First-principles data

Calculations on Sc$_{4}$S$_{3}$ (R-3m) with LDA (remark: doubtful: it includes the strain energy of another functional's geometry) yield an enthalpy of formation of -1.82 eV atom⁻¹.
With PBEsol, we obtain for MoNi$_{3}$ (R-3m) an enthalpy of formation of 0.13 eV atom⁻¹.
Calculations on In3Al2P2As3 (R3m) with SevenNet-l3i5 (machine-learned potential) yield an enthalpy of formation of -0.34 eV atom⁻¹.
Calculations on PdNiGe (P4/nmm) with r2SCAN+rVV10 yield an enthalpy of formation of -0.45 eV atom⁻¹.
With r2SCAN+SOC, we obtain for SnPb$_{3}$S$_{3}$Se (Pmmm) an enthalpy of formation of -0.52 eV atom⁻¹.
With HSE06, we obtain for Ni2AuAl (P4/mmm) an enthalpy of formation of -0.37 eV atom⁻¹.
Calculations on Mo$_{7}$Ag (P4/mmm) with MACE-MPA-0 (machine-learned potential) yield an enthalpy of formation of 0.25 eV atom⁻¹.
With r2SCAN, we obtain for Ge$_{6}$STe$_{5}$ (P-3m1) an enthalpy of formation of 0.00 eV atom⁻¹.
Calculations on Cs$_{2}$SrZn$_{2}$Se$_{4}$ (C2/m) with optB88-vdW yield an enthalpy of formation of -1.27 eV atom⁻¹.
Calculations on scandium(III) telluride (R-3c) with r2SCAN+D3(BJ) yield an enthalpy of formation of -1.43 eV atom⁻¹.
Calculations on MnPd2Pt (P4/mmm) with revTPSS yield an enthalpy of formation of -0.29 eV atom⁻¹.
With HSE06, we obtain for Hg2SnGeP4 (I-4) an enthalpy of formation of -0.02 eV atom⁻¹.
With vdW-DF-C09, we obtain for Cu$_{3}$Zn$_{2}$Al (Cmmm) an enthalpy of formation of -0.22 eV atom⁻¹.
With AM05, we obtain for Na$_{3}$CuCl$_{4}$ (I-42m) (remark: doubtful: it includes the strain energy of another functional's geometry) an enthalpy of formation of -1.34 eV atom⁻¹.
With r2SCAN, we obtain for Ag$_{3}$Cu (P6$_{3}$/mmc) an enthalpy of formation of 0.09 eV atom⁻¹.
Calculations on In$_{3}$Ga$_{3}$Sb$_{5}$P (Cm) with r2SCAN+SOC (remark: doubtful: it includes the strain energy of another functional's geometry) yield an enthalpy of formation of -0.21 eV atom⁻¹.
With optB88-vdW, we obtain for CaAl$_{2}$C$_{2}$ (P-3m1) (remark: doubtful: it includes the strain energy of another functional's geometry) an enthalpy of formation of -0.43 eV atom⁻¹.
With SevenNet-l3i5 (machine-learned potential), we obtain for In$_{3}$Al$_{2}$NP$_{4}$ (Imm2) an enthalpy of formation of -0.37 eV atom⁻¹.
Calculations on half-Heusler lithium zinc arsenide (F-43m) with RPA@r2SCAN yield an enthalpy of formation of -0.62 eV atom⁻¹.
Calculations on In$_{4}$AlP$_{2}$As$_{3}$ (R3m) with r2SCAN+D3(BJ)-ATM (remark: doubtful: it includes the strain energy of another functional's geometry) yield an enthalpy of formation of -0.40 eV atom⁻¹.
With SCAN, we obtain for KAgO$_{2}$ (C2/m) an enthalpy of formation of -0.86 eV atom⁻¹.
With PBEsol, we obtain for ScGaWO$_{6}$ (P-31c) an enthalpy of formation of -2.43 eV atom⁻¹.
Calculations on Sc$_{2}$CuAl (P4/mmm) with r2SCAN yield an enthalpy of formation of -0.40 eV atom⁻¹.
Calculations on Sr$_{2}$ZnO$_{3}$ (Immm) with MACE-MPA-0 (machine-learned potential) yield an enthalpy of formation of -2.27 eV atom⁻¹.